{"compound": "amorphous In-Ga-O with In:Ga = 1:5", "system": "Ga atom (bonded to 4 O; 3.23 Å from the defect) at an O vacancy holding one H (charge -1; as H on metal; the missing O was bonded to 1 In and 2 Ga; nearest metals Ga at 1.4 Å, Ga at 1.6 Å, In at 2.4 Å, Ga at 2.9 Å and Ga at 3.4 Å)", "method": "r2SCAN", "remark": "not checked against measurements; a learned potential made the glass; metals trap two of the electrons, and in HSE06 such forms are almost never as stable as charge +1; without the cell's charged background, about 0.2 eV higher per unit of positive charge; with the core hole its sign may differ", "Ga 1s XPS binding energy shift (initial-state approximation) referenced to the mean of all Ga sites in the defect-free film [eV]": -0.76, "Ga 1s binding energy shift in the initial-state approximation, relative to the same atom without the defect [eV]": -0.07}